Calculated properties

optB88-vdW//rev-vdW-DF2 gives Rh(CH2CHCH2)3(ads) → Rh(CH2CHCH2)2(CH2CHCH)(ads) + H(ads) on Rh(111) at an O precoverage of 10.2 nm⁻² (1.57 nm² of surface per periodic cell) (remark: the same calculation in rev-vdW-DF2 missed its lab check on clean surfaces' barriers; any barrier to entering the layer is left out) a transition-state level on the energy profile, with the gas-phase reactant as zero of -0.80 eV. r2SCAN on r2SCAN+rVV10 geometries predicts that an F atom (bonded to C, and to Hf of the surface; F-C 1.48 Å, F-surface Hf 2.35 Å) of intact adsorbed hexafluorobutadiene on clean m-HfO2(001) (adsorption density 0.95 nm⁻²) (remark: the surface is metastable, as it has a lower form; at best metastable, as a reacted form is lower; a bond of the surface opens) has a ground-state q_Bader(F) of -0.65 e, a Bader charge on F in the core-hole state, including the charge of the hole of 0.03 e and a gain in QTAIM electron population of the adsorbate due to the core hole (exaggerates the charge transfer) of 0.23. ωB97M-V/SMD//B3LYP-D4 gives the cleavage of the Si–N bond of Si(NH2)2-NH in cyclic Si(NH2)2NH(SiH2NH)3, a cluster model for silicon nitride, by aqueous HF2⁻ (3 added explicit waters, c(etchant) = 1 mol/L, along the associative path) (remark: this method missed its lab check) an E_elec(RC) rel. to isolated reactants of -53.5 kJ/mol, an electronic energy of TS1 (Si–F bond formation) relative to the isolated reactants of -33.0 kJ/mol, an electronic energy change from the separated reactants to the first intermediate (adduct) of -112.3 kJ/mol, a ΔE(TS2, 2 H transfers) relative to separated reactants of -35.8 kJ/mol, a ΔE_elec of INT2 (adduct) vs. separated reactants of -62.9 kJ/mol and an electronic energy of TS3 (Si-N bond cleavage) relative to the separated reactants of -51.6 kJ/mol. r2SCAN+rVV10//rev-vdW-DF2 gives Si2Cl6* → 2 SiCl3* over Si-terminated CoSi2(111) bearing 3.6 CO per nm² (1.12 nm² of surface per periodic cell) (remark: the same calculation in rev-vdW-DF2 missed its lab check on clean surfaces' barriers; only an estimate, as no saddle converged) a barrier height from the adsorbed reactant to the transition state of 1.39 eV and a transition-state level on the energy profile, with the gas-phase reactant as zero of 0.75 eV. r2SCAN on HSE06 geometries predicts that a B–Al defect pair (B_{Si}–Al_{Si}) in 3C-SiC in F-43m (3C polytype, charge -1, spin 1/2, about Cs symmetry, nucleus: C with 3 Si at 1.85 to 1.86 Å and 1 Al at 1.96 Å, 3.28 Å from the atom with the most spin, mean of 2 alike) has a net spin within the atom's Voronoi cell of 0.033 electrons. LAK on r2SCAN geometries predicts that an O atom (bonded to 2 Ga and 1 Zn; 2.62 Å from the defect) at an O vacancy holding two H (charge +2; as one H on metal and a hydroxyl; the missing O was bonded to 3 Ga; nearest metals Ga at 1.5 Å, Zn at 2.9 Å, Ga at 3.0 Å, Ga at 3.0 Å and Ga at 3.0 Å) in a-In–Ga–Zn–O with cation ratio In:Ga:Zn = 1:4:1 (remark: such values missed their lab check; a learned potential made the glass; includes a lasting rearrangement of the glass) has a NQCC C_Q for ¹⁷O of 4.64 MHz. rev-vdW-DF2 gives O-precovered Mo(110) (10.7 O per nm²) with adsorbed (CH3)2NNH2 (1.12 nm² of surface per periodic cell) (remark: the layer rearranges into a higher form than its reference, and a lower one may exist; the layer has a lower arrangement that the search missed) a shortest N-Mo distance (adsorbate N, surface Mo) of 2.30 Å, a C-N bond length of the adsorbed species of 1.49 Å and a length of the N–N bond in the adsorbed state of 1.48 Å. LDA on r2SCAN+rVV10 geometries predicts that a free-standing fluorite (Fm-3m) CeO2(111) slab with 6 cation layers (1×2, bare, 2 Y for Ce and 1 O vacancy per cell (102 Å²), dopants in the cation layer just beneath the outermost one) (remark: not checked against measurements) has a solution energy (taking up bixbyite Y2O3 and giving off fluorite CeO2) of 0.266 eV per Y and a change in vacuum-level offset upon doping (face nearer the dopants minus far face) of -0.37 eV. r2SCAN+rVV10 gives the reaction O-Ni(C5H5)* + H2O → O-Ni(OH)* + CpH (co-reactant's ligand exchange; following O-H* + NiCp2 → O-Ni(C5H5)* + CpH; the grafted Ni is bonded to one O of the surface) on hydroxylated α-cristobalite SiO2(101) with 4.9 single silanols per nm² (cell cross-section 1.63 nm² parallel to the surface) a QTAIM (Bader) charge of the reacting Ni atom at the transition state of 1.23 e, a QTAIM (Bader) charge of the reacting O atom at the transition state of -1.16 e and a QTAIM (Bader) charge of the reacting H atom at the transition state of 0.41 e. rev-vdW-DF2 on r2SCAN+rVV10 geometries predicts that the reaction Te-O + H2O → Te-OH + H-O of one molecule with one Te-O bond in amorphous TeO2 (at one 1.86 Å bond picked as typical, with the attacked Te bonded to 4 O, and the leaving O to 2 Te at an angle of 156° to the bond) (remark: not checked against measurements; a learned potential made the glass) has an E(pre-reaction complex) − E(empty glass) − E(free molecule) of -0.32 eV. CCSD(T)//ωB97X-D3(BJ) predicts that the gas-phase dissociative ionization e⁻ + NbF4(NHMe) → NbF4⁺ + NHMe + 2 e⁻ (remark: not checked against measurements) has a thermodynamic threshold energy at 0 K of 11.63 eV. r2SCAN with a full core hole gives an O atom (neighbours Ga at 1.87 Å (which has 4 O), Zn at 1.91 Å (3 O), In at 2.18 Å (5 O), In at 2.48 Å (6 O); 2.47 Å from the defect) at an O vacancy (charge +2; the missing O was bonded to 2 In, 1 Ga and 1 Zn; nearest metals In at 2.3 Å, In at 2.3 Å, Ga at 2.3 Å, Zn at 2.4 Å and Ga at 3.6 Å) in amorphous In-Ga-Zn oxide (In:Ga:Zn = 3:2:1) (remark: such values missed their lab check; a learned potential made the glass; includes a lasting rearrangement of the glass) an O K-edge onset energy relative to that of the same atom in the defect-free cell of 0.12 eV and a ΔE_centroid (O K-edge XAS, relative to the same atom without the defect) of 0.00 eV. PBEsol on HSE06 geometries gives Sc on the Hf site (Sc_{Hf}) in HfZrO4 in Pc (polar orthorhombic phase, Hf and Zr in alternate (001) planes, charge 0, spin 1/2, about C1 symmetry, nucleus: O with 2 Zr at 2.04 to 2.14 Å and 1 Hf at 2.15 Å, 2.77 Å from the atom with the most spin) (remark: a lower, rearranged state exists) a ¹⁷O isotropic hyperfine coupling constant of -3.38 MHz, a ¹⁷O anisotropic hfi parameter (A∥ − a)/2 of -4.64 MHz, a ¹⁷O NQCC of 1.86 MHz and a net spin within the atom's Voronoi cell of 0.028 electrons. transition-state theory on RPBE with r2SCAN+rVV10's prefactor gives a V monomer on Cu(110) (remark: the same calculation in r2SCAN+rVV10 missed its lab check on barriers; the adatom is metastable, as it's lower once it enters or rearranges the surface; only a scale, as the barrier is under 3 kT) an adatom hop rate per path along the easy diffusion direction at 400 °C of 1.5e+11 s⁻¹. PBE0-D3(BJ) on a saddle from the learned potential OrbMol-v2 predicts that the gas-phase protolysis Co(EtCp)2 + HCl → Co(EtCp)Cl + EtCpH (EtCpH: 1-ethylcyclopentadiene) (remark: not checked against measurements; DFT didn't confirm this saddle) has a transition-state electronic energy relative to the separated reactants (doublet path, step 1 of 2) of 49.4 kJ/mol. HSE06 gives interstitial As in Ga3AlP4 in P-43m (an ordered alloy, with the pure elements as reservoirs) (remark: a lower state may be missing; the guest may have taken a host atom's site; not checked against measurements) a formation energy with the Fermi level at midgap of 3.95 eV, a preferred defect charge q with the electron chemical potential at mid-gap of 1 e and a formation energy in the +1 charge state with the Fermi level at the valence band maximum of 2.81 eV. BEEF-vdW on rev-vdW-DF2 geometries gives an ordered monolayer of the alcohol C18H38O (R-OH → RO* + H*, R = octadecyl, H* on a surface anion) on bare α-Al2O3(1-102) slab (coverage 2.74 molecules nm⁻², 2 per surface cell) (remark: not checked against measurements) a reaction energy per molecule relative to the uncoated surface and gas-phase molecules (negative = favorable) of -2.60 eV. HSE06 at r2SCAN's lattice gives a vacancy–C defect pair (Va_{As}–C_{As}) in ZB GaAs (charge +2, Cs symmetry, local vibrational mode: the highest of 3, mainly a stretch of Ga-C) a vibrational wavenumber in the harmonic approximation using a cell with 64 sites and a single k point of 650 cm^-1. harmonic transition-state theory on rev-vdW-DF2 predicts that the reaction SiH(CH3)3* → Si(CH3)3* + H* on Ir(111) precovered with 1.9 hfac per nm² (1.61 nm² cell, hfac: hexafluoroacetylacetonate) (remark: this method missed its lab check on clean surfaces' barriers; may be too fast, as any rise to the separated fragments isn't counted) has a lg(k_fwd/s⁻¹) at 200 °C of 11.9, a lg(k_fwd/s⁻¹) at 300 °C of 11.9 and a lg(k_fwd/s⁻¹) at 400 °C of 11.9. RPBE//r2SCAN+rVV10 gives the reaction O-H* + WF6 → O-WF5* + HF (first ligand exchange) on GaN(0001) with θ(OH) = 0.75 and θ(H2O) = 0.25 per top-layer Ga atom (cell cross-section 1.05 nm² parallel to the surface) (remark: not checked against measurements; other bonds change too; the polar slab has an unscreened field) an E_ads of the unreacted molecule (negative = bound) of 0.09 eV, a reaction energy with both reactants and products at infinite separation of 0.08 eV, a reaction energy from separated reactants to adsorbed products, before desorption of 0.01 eV and a desorption energy E_des (gaseous product) of 0.07 eV. r2SCAN gives α-Ga2O3 (R-3c) with Mo on 1.56% of the Ga sites (6.5×10²⁰ cm⁻³) (periodic array of neutral dopants, at the undoped r2SCAN lattice, no spin-orbit coupling) (remark: not checked against measurements) a conduction-band velocity normalised to the undoped value, after correction for supercell folding, at the energy to which one electron per dopant would fill the band of 0.99, a fraction of spectral weight remaining in the unfolded conduction band at the one-electron-per-dopant filling level of 99 %, a Mo character of the conduction band at the Fermi level corresponding to one electron per dopant of 0.3 % and a fraction of the conduction band on the replaced host atom prior to doping, at the filling level for one electron per dopant of 0.8 %. HSE06 predicts that Ta on the Cd site (Ta_{Cd}) in zinc blende CdTe (net spin moment: 0 μB for charge +3, 1 μB for charge +2) (remark: such values missed their lab check) has an emission FWHM at 0 K for electron capture in charge state +3 of 0.15 eV. PBEsol ΔSCF on HSE06 geometries gives an In atom (bonded to 4 O at 2.08 to 2.14 Å and 1 Cl at 2.57 Å; bonded to the added Cl; 0.6 Å into the amorphous InGaZnO4 from the interface) at an O vacancy with added Cl (charge +1; 1.5 Å into the amorphous InGaZnO4 from the interface) in a stack of SiO2 on InGaZnO4 (both amorphous) (remark: atoms' shifts narrowly missed their lab check; one small model of the interface; a final state kept from drawing electrons into an empty level) an indium 3d binding energy minus its average over the interior of the amorphous InGaZnO4 lacking the defect of 1.60 eV, a ΔE_init(In 3d) relative to the mean binding energy inside defect-free a-InGaZnO4 of 1.56 eV and a screening contribution to the In 3d binding-energy shift with respect to the average inside the a-InGaZnO4 without the defect of 0.04 eV. r2SCAN on HSE06 geometries predicts that substitutional Au (Au_{C}) in C in Fd-3m (charge 0, spin 3/2, about Td symmetry, nucleus: C with 4 C at 1.52 to 1.55 Å, 3.94 Å from the atom with the most spin, mean of 12 alike) (remark: in a test radical the isotropic part was over 25% off the all-electron value) has a ¹³C isotropic hyperfine parameter a_iso of 13.0 MHz and an axial component b of the carbon-13 hyperfine tensor (A∥ = a + 2b) of 1.46 MHz.